Computed values

According to r2SCAN+rVV10, a (100) slab of ordered AgIn0.5Ga0.5Te2 in I-4, #82 (remark: perhaps lowered by a distortion) has a surface energy of 0.60 J/m2.

At the DFT (r2SCAN) level, a (11-22) slab of MgCo6Ge6 in P6/mmm, #191 (no spin) shows a work function of 4.35 eV.

According to r2SCAN+rVV10, Ge2Se3 in R-3m, #166 has a net moment of 0.00 μB/atom.

According to the study of doping limits (r2SCAN+rVV10, against HSE06's band edges), tetradymite-type Sb2Te2Se has a n-type doping limit below the conduction-band bottom of 0.03 eV, a p-type doping limit above the valence-band top of -0.55 eV and a lower doping limit of -0.55 eV.